Computed values

(010)-oriented WNb surface (space group Cmmm), 20.5 Å slab | DFT (PBEsol) (remark: doubtful: it includes the strain energy of another functional's geometry) | specific surface energy: 3.02 J/m^2
Hg3ZnCd6Se2Te8 (space group C2) | r2SCAN meta-GGA | hole conductivity effective mass (directional harmonic mean): 0.129 mₑ | alloy formation enthalpy from the I-4m2 parent compounds Cd3Hg2SeTe4 and Cd3Zn2SeTe4: -0.018 meV atom⁻¹
Bi3SbS6, neutral Bi vacancy defect (site 3 of 3) in a sheet, supercell of 30 atoms | DFT (PBE) | out-of-plane distance between the outermost atoms: 5.600 angstrom | average outward displacement of the defect's nearest neighbors: 0.351 angstrom | largest atomic shift in the host crystal: 0.612 angstrom
GeSi4C (space group P3m1) | DFT (PBEsol) | Debye temperature from elastic constants: 514.7 K
Zn2HgMg3O6 (space group P1) | DFT (PBEsol) | mean atomic volume: 12.7 Å^3/atom
GaAlIn2As3Sb (space group Pm) | DFT-LDA | mean atomic volume: 26.1 Å^3/atom
InP (space group I-4m2), substitutional Pb on the In site, biaxial ε_∥ = -0.5% on (001), doping level 1/16 | PBE+D3 (remark: doubtful) | cell spin magnetic moment: 0.500 Bohr magnetons | highest spin moment of any atom: 0.098 Bohr magnetons
Nb3Br8 (space group R-3m), sheet, 1 layer | PBE+D3(BJ) | average nearest-neighbor distance ⟨d_NN⟩: 2.625 angstrom | out-of-plane distance between the outermost atoms: 3.746 angstrom | lattice constant a: 7.061 angstrom
SiO2 (space group C2), N substituting for O (site 5 of 5), 6.25% N | r2SCAN meta-GGA | calculated largest energy gap near the Fermi level: 3.996 eV | calculated HOMO-LUMO energy gap ΔE_HL: 1.612 eV [experimental value: undoped SiO2 (phase not stated): band gap = 8.95 eV]
CrMo2TaN4 (space group P-6m2) | DFT (PBE) | density of states within about 0.4 eV of the Fermi energy: 0.470 states/eV per atom
MgCu2-type Al2Ca | DFT (PBEsol) | density of states within about 0.4 eV of the Fermi energy: 0.515 states/eV per atom
SbBiSeTe2 (space group R3m), free-standing 2D crystal, thickness of 2 layers | PET-OMat-S+D3(BJ) (machine-learned potential) | energy of cleavage: 0.40 J/m^2
InCu3O2 (space group R-3m), (0001) surface, 13.1 Å film | DFT (PBE) | ionization potential: 4.37 eV
(001)-oriented MoW2 surface (space group I4/mmm), 4.7 Å slab | PET-OMat-S (machine-learned potential) | specific surface energy: 3.82 J/m^2
Zr2La4SiO12 (space group R-3) | DFT (PBEsol) (remark: doubtful: the cell and its end members may not have kept one structure) | alloy formation enthalpy from the R-3 parent compounds La4Zr3O12 and La4Si3O12: 13.83 meV atom⁻¹
Ga3PSb2 (space group Imm2), (010) surface, 19.0 Å film | DFT (PBE) | ionization potential: 4.50 eV